Computed values

Q: What does hybrid DFT (HSE06) give for the (100) surface of HgS [Pmmn] (8.4 Å film)?
A: The E_vac − E_VBM is 6.30 eV.
Experimentally, HgS (phase not stated) has an ionisation energy of 5.9 eV (photoelectric threshold).

Q: What does DFT (r2SCAN) give for a two-dimensional (2D) nanosheet of Hf2Se6Sn?
A: The E_vac − E_VBM is 6.18 eV.

Q: What does hybrid DFT (HSE06) give for neutral Co on the Mn site (Co_Mn) in a sheet of CoMn2O6 (27-site supercell) (remark: not the ground state)?
A: The E_vac − E_VBM is 9.53 eV.

Task: estimate the HSE12 result for a two-dimensional (2D) nanosheet of boron monoselenide [R-3m] (2 layers thick).
Answer: E_vac − E_VBM 6.03 eV

Q: What does hybrid DFT (HSE06) give for the (0001) surface of hexagonal YH3O3 [P63/m] (8.7 Å film)?
A: The E_vac − E_VBM is 6.44 eV.

Q: What does HSEsol give for the (010) Ba2Li2S5Th surface [C2/m] (t_film = 8.4 Å)?
A: The E_vac − E_VBM is 5.40 eV.

Task: estimate the r²SCAN+D3(BJ)-ATM+SOC result for a two-dimensional (2D) nanosheet of S7Se3W5 [Cm] (layer count 1) (remark: doubtful).
Answer: E_vac − E_VBM 5.38 eV

Q: What does r²SCAN+rVV10+SOC give for the (001) N3WY surface [Cmcm] (t_film = 6.0 Å)?
A: The E_vac − E_VBM is 6.49 eV.

Q: What does HSE12s+SOC give for a (11-20) surface slab of CaP2Zr (thickness: approx. 9 Å, indexing: ordered cell, substitution: Mg for outermost Ca)?
A: The E_vac − E_VBM is 4.61 eV.

Task: estimate the DFT (r2SCAN) result for the (11-20) AsCa2I surface [R-3m] (t_film = 8.7 Å).
Answer: E_vac − E_VBM 3.97 eV

Task: estimate the MS1 result for the (110) Br2Cs surface [I4/mmm] (t_film = 10.3 Å).
Answer: E_vac − E_VBM 5.76 eV

Task: estimate the DFT (LDA) result for a sheet of PoSbBr [P3m1] (1 layer) (remark: doubtful).
Answer: E_vac − E_VBM 6.61 eV